HSE run on triclinic PbScF7 [P-1] finished: calculated band gap = 4.82 eV
r²SCAN run on tetragonal Mn3N [P-4m2] finished: calculated band gap = 0.00 eV
HSE run on rhombohedral strontium hexafluorotitanate [R-3] finished: calculated band gap = 7.24 eV
r²SCAN+rVV10 run on Cr2Sn2S5 [C2/m] finished: calculated band gap = 0.28 eV
r²SCAN+rVV10 run on monoclinic TaCo3CuAs4 [P21/m] finished: calculated band gap = 0.00 eV
HSE run on rhombohedral MnCuP [R-3m] finished: calculated band gap = 1.30 eV
r²SCAN+rVV10 run on Pt3CTe [P-3m1] finished: calculated band gap = 0.00 eV
rev-vdW-DF2 run on K7Ba2Ta3Se15 [P21] finished: calculated band gap = 0.18 eV